Formula, Space group, Theory, Magnetization M [μB/atom]
Cs2NiFeO4, R-3, r2SCAN+U, 0.0
In2NbO3, P6/mmm, r²SCAN, 0.0
NaCa2CuS3, R3m, r²SCAN, 0.0
NbV2Se2, P-3, r2SCAN+rVV10, 0.0
alpha-silver gallium oxide, R-3m, r2SCAN+rVV10, 0.0
Cu5AuSn2, Pmm2, r²SCAN, 0.0
Sn2O4Se, P2, r2SCAN+rVV10, 0.0
TiNbFe2, Fm-3m, GGA-PBEsol, 0.2
CaCr2Te4, Fd-3m, r2SCAN+rVV10, 0.9
Fe3CuAl4, I4/mmm, r²SCAN, 0.2
CoGeNS2, P2_1/c, r2SCAN+rVV10, 0.0
Mn3Pb, Cmcm, r²SCAN, 1.0